First-principles data

Formula; Space group; Functional; Plasma frequency [eV]; Rms Fermi velocity [×10⁵ m/s]; Resistivity times mean free path [×10⁻¹⁶ Ω m²]; Lowest plasma frequency [eV]; Highest plasma frequency [eV]; Resistivity times mean free path along best axis [×10⁻¹⁶ Ω m²]
orthorhombic Hf₃ZrCo₂; Fmm2; r2SCAN; 2.57; 2.55; 20.1; 2.49; 2.70; 18.6
orthorhombic Nb₂Zn₂Al; Cmmm; r2SCAN; 3.64; 4.15; 16.5; 3.48; 3.92; 15.9